Computed values

| compound | space group | theory | ΔEf [eV atom⁻¹] | experiment |
|---|---|---|---|---|
| CaCuSb | P63/mmc | DFT (r2SCAN) | -0.8 | - |
| high-pressure Ama2 lithium tetrahydroborate | - | r2SCAN+D4 | -0.4 | LiBH4 (Pnma): formation enthalpy = -190.8 kJ/mol (298 K) |
| Na₂ThGe₂O₇ | P1̄ | DFT (r2SCAN) | -2.4 | - |
| BaPtSc₂S₆ | P1̄ | r2SCAN+rVV10 | -1.7 | - |